1. Ir₈NbLi in Cm, #8: DFT (r2SCAN) V/N 14.3 Å3/atom
2. Cd₂LaKTe₂S₂ in P-3m1, #164: r2SCAN+rVV10 calculated band-gap energy 2.08 eV
3. NaCa2BiTi4O12 in Pm: r2SCANh V/N 11.5 Å3/atom
4. Ta4RuC4 in I4/m: DFT (r2SCAN) calculated density 13.50 g/cm3, cohesive energy 8.15 eV per atom, Fermi-level density of states 0.367 per eV per atom
5. cubic titanium diphosphate in Pa-3, #205: DFT (r2SCAN) bulk modulus B0 135 GPa
6. Zn₂TeS(001) surface in I-42d, #122: DFT (r2SCAN) surface energy per unit area 0.53 J m-2
7. ScAuSr₂O₄ in Imma, #74: DFT (r2SCAN) formation energy -2.73 eV per atom
8. BeCu₂SiTe₄ in I-4, #82: r2SCANh calculated smallest direct band-gap energy Eg,dir 1.72 eV, calculated Eg^SOC 1.23 eV, calculated density 5.60 g/cm3, E_hull (compound itself excluded from the hull) -6 meV per atom